With OFR2, we obtain for Nb substituting for W in WSi2O6 [C2/c] (1 out of 4) a computed width of the largest electronic gap close to EF of 1.622 eV.
Calculations on Gd substituting for La in LaO2 [Immm] (1 out of 10) with DD-RSH-CAM yield a computed width of the largest electronic gap close to EF of 6.135 eV, a computed HOMO-LUMO gap of 6.135 eV, a total magnetic moment per cell of 7 μ_B and a largest atomic spin magnetic moment of 6.984 μ_B.